Crystal & Symmetry & System & Method & Remark & Result \\
\hline
one extra W atom in organosilicate glass (SiCOH) with a 1:1 methyl:Si ratio & - & charge state +1, averaged over cells & r²SCAN & the glass is a bond-switching model; a saddle is unconfirmed & QTAIM charge of W at the transition state of migration 1.85 e; M$_{tot}$ at the migration TS 1 Bohr magnetons; closest-atom distance from W in the transition-state configuration for migration 1.67 angstrom; host strain energy at the saddle point of the hop 14.05 eV \\
Rh & Fm-3m & cleavage through a sheet of W on Rh sites in the (111) plane, 4.0 W per nm² or 1 per 4 primitive cells of the plane, neutral cell, cut between atomic planes 2.19 Å apart, with W in the crystal before cleaving & r²SCAN & r2SCAN probably overstates the clean faces' magnetism & partial charge on tungsten from Bader analysis 1.14 e; shortest W-Rh interatomic distance 2.671 angstrom; expansion perpendicular to the sheet 0.06 angstrom \\
2H-tungsten(IV) selenide & - & substitutional tantalum impurity at the tungsten site adjacent to the hydrogen interstitial, 2H polytype, at the measured lattice, charge 0, atom: W with 1 H at 1.89 Å and 6 Se at 2.52 to 2.56 Å, 1.9 Å from the defect & r²SCAN & - & QTAIM atomic charge of W in the ground state 1.17 e; change in W Bader charge relative to the perfect crystal 0.09 e \\
W(110) (clean surface) & - & surface W atom (bonded to 10 W, and to Si of the adsorbate; level with the adsorbate-free surface's top heavy atom; W-W 2.70 to 3.19 Å, W-adsorbate Si 2.75 Å) beside reacted SiI4 (split into Si (on W) and 4 × I (on W)), areal coverage of 0.88 per square nanometer & r2SCAN on r2SCAN+rVV10 geometries & other products may be lower & atoms-in-molecules (AIM) charge on W in the ground state 0.16 e; Bader charge of W with the core hole (hole charge included) -0.43 e \\